CdGa2Cl8 in Pc; r2SCAN+rVV10; mass per unit volume 3.07 g/cc; formation energy ΔE$_{cp}$ relative to the most competing phases -22 meV atom⁻¹; cohesive energy per atom 3.03 eV per atom
beta-silicon nitride; r2SCAN meta-GGA; mass per unit volume 3.20 g/cc; cohesive energy per atom 6.02 eV per atom; vs experiment: density 3.1 g/cm³ (β, ceramic, hot-pressed); Si3N4 (hexagonal): cohesive energy 5.93 eV per atom (atomization energy from thermochemical data at 298 K)
CaCuSb in P63/mmc; r2SCAN meta-GGA; mass per unit volume 5.34 g/cc; formation energy ΔE$_{cp}$ relative to the most competing phases -59 meV atom⁻¹; cohesive energy per atom 3.63 eV per atom; total DOS at the Fermi energy 0.02 per eV per atom
Ag2GeTe2Se in Cmc21; r2SCAN+rVV10; mass per unit volume 5.98 g/cc; formation energy ΔE$_{cp}$ relative to the most competing phases 44 meV atom⁻¹; cohesive energy per atom 3.10 eV per atom
BaMg$_2$Bi$_2$ in P$\bar{3}$m1, no. 164; r2SCAN meta-GGA; mass per unit volume 5.85 g/cc; formation energy ΔE$_{cp}$ relative to the most competing phases -100 meV atom⁻¹; cohesive energy per atom 2.80 eV per atom; vs experiment: density 5.95 g/cm³ (Al2CaSi2 type, X-ray density)
Ta$_2$Te in P4/nmm, no. 129; vdW-DF-cx; mass per unit volume 12.82 g/cc; formation energy ΔE$_{cp}$ relative to the most competing phases -7 meV atom⁻¹; total DOS at the Fermi energy 0.79 per eV per atom
gadolinium dichloride in P6$_3$/mmc, no. 194; r2SCAN+rVV10; mass per unit volume 4.87 g/cc; formation energy ΔE$_{cp}$ relative to the most competing phases -15 meV atom⁻¹; cohesive energy per atom 4.73 eV per atom
LiMnSiO4 in Cmcm; r2SCAN meta-GGA; mass per unit volume 3.76 g/cc; formation energy ΔE$_{cp}$ relative to the most competing phases 43 meV atom⁻¹; cohesive energy per atom 5.50 eV per atom
Ra$_2$VO$_4$ in I4/mmm, no. 139; r2SCAN+U; mass per unit volume 8.27 g/cc; formation energy ΔE$_{cp}$ relative to the most competing phases 60 meV atom⁻¹
SrMgNi$_2$ in Pmma, no. 51; r2SCAN meta-GGA; mass per unit volume 4.73 g/cc; formation energy ΔE$_{cp}$ relative to the most competing phases 112 meV atom⁻¹; cohesive energy per atom 3.22 eV per atom; total DOS at the Fermi energy 0.66 per eV per atom
PtSe$_4$ in P2$_1$/c, no. 14; r2SCAN+rVV10; mass per unit volume 7.46 g/cc; formation energy ΔE$_{cp}$ relative to the most competing phases 64 meV atom⁻¹; cohesive energy per atom 3.59 eV per atom; total DOS at the Fermi energy 0.21 per eV per atom
Sr2NiWO6 in I4/m; r2SCAN+U+rVV10; mass per unit volume 7.01 g/cc; formation energy ΔE$_{cp}$ relative to the most competing phases -35 meV atom⁻¹; vs experiment: Sr2NiWO6 (tetragonal double perovskite, I4/m): density 6.97 g/cm³ (powder, nanostructure, 292 K, X-ray density, nanocrystalline, 49 nm crystallites, XRD Rietveld refinement)
BiF$_4$ in I4$_1$/amd, no. 141; r2SCAN meta-GGA; mass per unit volume 6.64 g/cc; formation energy ΔE$_{cp}$ relative to the most competing phases 64 meV atom⁻¹; cohesive energy per atom 3.31 eV per atom; total DOS at the Fermi energy 0.12 per eV per atom
Y$_2$Rh$_8$Ge$_{12}$N in Cmm2, no. 35, without spin polarization; r2SCAN meta-GGA; mass per unit volume 7.98 g/cc; cohesive energy per atom 4.98 eV per atom; total DOS at the Fermi energy 0.374 per eV per atom
Cu2MgSiTe2S2 in C2, #5; r2SCAN meta-GGA; mass per unit volume 4.54 g/cc; formation energy ΔE$_{cp}$ relative to the most competing phases 97 meV atom⁻¹; cohesive energy per atom 3.63 eV per atom
LaMgGa in P$\bar{6}$2m, no. 189; HSEsol; mass per unit volume 5.16 g/cc; formation energy ΔE$_{cp}$ relative to the most competing phases -52 meV atom⁻¹
HfGeTe$_4$ in Cmc2$_1$, no. 36; r2SCAN+rVV10; mass per unit volume 7.11 g/cc; formation energy ΔE$_{cp}$ relative to the most competing phases -14 meV atom⁻¹; cohesive energy per atom 3.99 eV per atom; vs experiment: density 7.35 g/cm³ (orthorhombic, 113 K, X-ray density)
PdSn$_7$W$_8$O$_{32}$ in C2, no. 5; r2SCAN meta-GGA; mass per unit volume 7.37 g/cc; formation energy ΔE$_{cp}$ relative to the most competing phases 91 meV atom⁻¹; cohesive energy per atom 5.74 eV per atom
KCu$_2$NbS$_4$ in Ama2, no. 40; r2SCAN meta-GGA; mass per unit volume 3.40 g/cc; formation energy ΔE$_{cp}$ relative to the most competing phases -8 meV atom⁻¹; cohesive energy per atom 4.35 eV per atom
Ag$_{16}$In$_7$SbB$_8$S$_{32}$ in P1, no. 1, without spin polarization; HSE06 hybrid DFT; mass per unit volume 4.80 g/cc
CuZn$_2$GaSe$_4$ in I$\bar{4}$, no. 82; r2SCAN+rVV10; mass per unit volume 5.48 g/cc; cohesive energy per atom 3.36 eV per atom
1T-zirconium ditelluride in P$\bar{3}$m1, no. 164; rev-vdW-DF2; mass per unit volume 6.43 g/cc; formation energy ΔE$_{cp}$ relative to the most competing phases -52 meV atom⁻¹; total DOS at the Fermi energy 0.33 per eV per atom; vs experiment: density 6.38 g/cm³
SrZnO2 in Pnma; r2SCAN+rVV10; mass per unit volume 5.66 g/cc; formation energy ΔE$_{cp}$ relative to the most competing phases -14 meV atom⁻¹; cohesive energy per atom 4.71 eV per atom
ordered Hg$_{0.25}$Zn$_{0.75}$Se in Pmn2$_1$, no. 31; r2SCAN+rVV10; mass per unit volume 6.19 g/cc; formation energy ΔE$_{cp}$ relative to the most competing phases 15 meV atom⁻¹; cohesive energy per atom 2.74 eV per atom